DFT results

| Formula | Case | Method | Remark | Indium-115 quadrupole coupling constant eQV_zz/h [MHz] | Nuclear quadrupole coupling asymmetry η | Atomic spin population (Voronoi partitioning) [electrons] | s contribution to the site's PAW-sphere spin magnetisation [electrons] | Integrated p spin density inside the atomic PAW sphere [electrons] | Nd↑ − Nd↓ in the atom's PAW sphere [electrons] |
|---|---|---|---|---|---|---|---|---|---|
| bixbyite In₂O₃ | aluminum–magnesium complex (Al_In–Mg_In), charge 0, spin 1/2, on the In site with 6 O at a mean 2.18 Å and the In site with 6 O at a mean 2.19 Å, about C1 symmetry, nucleus: In with 6 O at 2.10 to 2.28 Å, 4.67 Å from the atom with the most spin | HSE06 hybrid DFT | a lower, rearranged state exists | -179 | 0.30 | 0.001 | -0.002 | 0.001 | 0.003 |